Computed values

cubic wolfram (Im-3m), [001]-oriented step edge on the (110) face, unreconstructed, one layer high; RPBE on rescaled PBEsol geometries (remark: the same calculation in r2SCAN+rVV10 missed its lab check); ratio of this step's formation energy per unit length to that of the step along [1-11]: 1.49; formation energy per unit step length extrapolated to the non-interacting step limit from terrace widths between 4.5 and 13.4 Å: 272.3 meV/Å
cubic aluminium (Fm-3m), [010]-oriented step edge on the (100) face, unreconstructed, one layer high; RPBE on rescaled PBEsol geometries (remark: the same calculation in r2SCAN+rVV10 missed its lab check; not converged with the slab's thickness or the k-mesh); ratio of this step's formation energy per unit length to that of the step along [011]: 1.46; formation energy per unit step length extrapolated to the non-interacting step limit from terrace widths between 6.0 and 14.1 Å: 48.2 meV/Å